{"formula": "Ag1 In1 S1 Te1", "sg": "R3m, rhombohedral", "xc": "SevenNet-l3i5 (machine-learned potential)", "second-order elastic constant C11 [GPa]": 71.70, "second-order elastic constant C12 [GPa]": 46.80, "second-order elastic constant C13 [GPa]": 39.66, "second-order elastic constant C33 [GPa]": 70.09, "second-order elastic constant C44 [GPa]": -2.96}